{"compound": "Ge2Si2C", "space_group": "R3m, #160", "system": "-2% biaxial strain in the (0001) plane", "method": "GFN1-xTB (tight binding)", "density of states within about 0.2 eV of the Fermi level [states/eV per atom]": 0.197, "energy relative to the unstrained cell [meV/atom]": 8.147, "mean in-plane stress, positive in tension [GPa]": -3.428}
{"compound": "In3Ga2Al2P7", "space_group": "R3m, #160", "method": "PBE", "calculated band gap [eV]": 1.06}
{"compound": "Mg2CdBeS4", "space_group": "Cm, #8", "method": "PBEsol", "lowest optical phonon at the zone centre (negative if imaginary) [cm⁻¹]": 54.61, "mean electronic relative permittivity": 4.981, "long-wavelength refractive index (mean over directions)": 2.232}
{"compound": "Cd4Bi6ICl", "space_group": "C2, #5", "method": "r2SCAN", "mean electron effective mass [m_e]": 0.26}